RPBE run on lone Co adatom on the Mn-alloyed Ru(0001) surface, with Mn in 25% of top-layer sites (remark: not checked against measurements; the added element's arrangement is assumed) finished: hopping diffusion barrier in the easiest direction = 0.450 eV
DFT (PBEsol) run on one Ru atom coadsorbed with 0.25 monolayer of C on Cu(100) (remark: not checked against measurements; the adatom is metastable, as it's lower once it enters or rearranges the surface; the added element's arrangement is assumed) finished: hopping diffusion barrier in the easiest direction = 0.432 eV